{"compound": "CaCdZn2Br8", "space_group": "P-1", "method": "PBE+D3(BJ)", "average distance from Ca to its 6 nearest neighbors [angstrom]": 2.851}